bismuth dioxide (C2/c, No. 15) / r2SCAN meta-GGA / shortest Bi–O distance 2.09 Å
BaIn$_{2}$O$_{4}$ (P2$_{1}$/c, No. 14) / r2SCAN meta-GGA / shortest In–O distance 2.06 Å / shortest Ba–O distance 2.59 Å
gadolinium titanate pyrochlore / r2SCAN meta-GGA / shortest Ti–O distance 1.96 Å / shortest Gd–O distance 2.20 Å
Cu$_{5}$Zn$_{2}$Ga$_{2}$ (C2/m, No. 12) / r2SCAN meta-GGA / shortest Cu–Ga distance 2.41 Å / shortest Cu–Zn distance 2.42 Å / smallest copper–copper separation d$_{min}$ 2.52 Å
YbIn3 (Pm-3m) / r2SCAN meta-GGA / shortest Yb–In distance 3.26 Å
Zn$_{2}$GaF$_{8}$ (P-1, No. 2) / r²SCAN+rVV10 / shortest Ga–F distance 1.86 Å / shortest Zn–F distance 1.87 Å
H-type La2Si2O7 (P-1) / r2SCAN meta-GGA / shortest Si–O distance 1.60 Å / shortest La–O distance 2.40 Å
Sc4Se3S2 (C2/m) / r2SCAN meta-GGA / shortest Sc–S distance 2.51 Å / shortest Sc–Se distance 2.71 Å
GaCrSnO$_{6}$ (P4$_{2}$nm, No. 102) / r2SCAN meta-GGA / shortest Cr–O distance 1.85 Å / shortest Ga–O distance 1.96 Å / shortest Sn–O distance 2.03 Å
TiOI (Pmmn, No. 59) / r²SCAN+U+rVV10 / shortest Ti–O distance 1.97 Å / shortest Ti–I distance 2.78 Å
Cu$_{3}$Co(PO$_{4}$)$_{4}$ (Pm, No. 6) / r2SCAN meta-GGA / shortest P–O distance 1.50 Å / shortest Cu–O distance 1.80 Å / shortest Co–O distance 1.90 Å
ilmenite-type TiSnO$_{3}$ (R-3, No. 148) / r²SCAN+rVV10 / shortest Ti–O distance 1.92 Å / shortest Sn–O distance 2.12 Å
C$_{6}$H$_{6}$Cl$_{2}$KNO$_{3}$S (P2$_{1}$/c, No. 14) / r²SCAN+rVV10 / shortest O–H distance 0.98 Å / shortest C–H distance 1.08 Å / smallest carbon–carbon separation d$_{min}$ 1.39 Å / shortest O–S distance 1.46 Å / shortest N–S distance 1.60 Å / shortest C–Cl distance 1.73 Å
BaCu6As2 (P4/mmm) / r2SCAN meta-GGA / shortest Cu–As distance 2.42 Å / smallest copper–copper separation d$_{min}$ 2.50 Å / shortest Ba–As distance 3.44 Å
C18H18Br2N2 (P21/c) / r²SCAN+rVV10 / shortest C–H distance 1.08 Å / shortest C–N distance 1.27 Å / smallest carbon–carbon separation d$_{min}$ 1.38 Å / shortest C–Br distance 1.90 Å
MgNi$_{2}$O$_{4}$ (I4$_{1}$/a, No. 88) / r²SCAN+U / shortest Ni–O distance 1.88 Å / shortest Mg–O distance 1.96 Å